Simulation summary

crystal  space group  system  method  remark  result  experiment
rock-salt CsCl(001)  Fm-3m, No. 225  7.1 Å film  r2SCAN  -  ionization energy 6.03 eV  CsCl (Pm-3m): ionisation energy 7.71 eV (photoelectric threshold)
ordered Hf0.75Ti0.25C  Cmmm, No. 65  neutral point defect Va(Hf) (site 1 of 2), 32-atom cell  PBE  -  mean outward shift of the defect site's first shell of neighbours 0.071 Å; largest shift of a host atom 0.085 Å  -
ordered Sc0.5Al0.5N  P3m1, No. 156  -  PBE  -  lattice constant a 3.338 Å; lattice constant c 5.197 Å; density 3.311 g/cm³; mean distance to the nearest neighbour 1.952 Å; shortest distance between two atoms 1.893 Å  -
MgCd4ZnSe6 (magnesium cadmium zinc selenide)  Pm, No. 6  -  LDA  -  lattice constant a 7.253 Å; lattice constant b 4.184 Å; lattice constant c 10.28 Å; density 5.396 g/cm³; mean distance to the nearest neighbour 2.528 Å; β of the conventional cell 90.10 °  -
ordered Sr0.5Ca0.5S0.5Te0.5(11-20)  R3m, No. 160  8.8 Å film  PBE  -  electron affinity 2.37 eV  -
2H-SiC  P63mc  (10-10) surface, 13.3 Å film, hydrogen-capped  PBEsol  -  surface energy relative to the bulk and H2 molecules -0.013 J/m²  -
BiSbTeSe2  -  sheet  HSE06  doubtful: it includes the strain energy of another functional's geometry  energy of mixing from BiSbTe3 and BiSbSe3 as such sheets 24.49 meV/atom  -
cubic GaN(110)  -  6.4 Å film  PBE  -  mean distance to the nearest neighbour 1.905 Å; distance between the film's outermost nuclei 4.889 Å; shortest distance between two atoms 1.864 Å  -